Simulation summary

formula	symmetry	system	functional	volume [Å³/atom]
HgZnCd2Mg2Te6	C2	+0.5% biaxial strain parallel to (100)	r2SCAN	33.7
MgPb2Se2Te	P-3m1	+2.4% [0001] uniaxial strain	PET-MAD-S 1.6 (machine-learned potential)	28.3
ordered Ta0.5Nb0.5V2	F-43m	-	PBEsol	14.7
FeSrCO2	P4/mmm	+2.4% biaxial strain parallel to (100)	PBEsol	11.8